DFT results

We ran r2SCAN+rVV10 on the cubic SrTe(100)/tetragonal ZnSiAs2(110) interface and found that its W_sep is 0.39 J m-2, its shortest interatomic distance across the interface is 2.72 Å and its dipole potential step across the interface is -1.41 eV. We ran r2SCAN+rVV10 on the orthorhombic SrBi2Ta2O9(100)/hexagonal CuAlO2(10-10) interface and found that its W_sep is 0.67 J m-2, its shortest interatomic distance across the interface is 1.87 Å and its dipole potential step across the interface is 0.61 eV.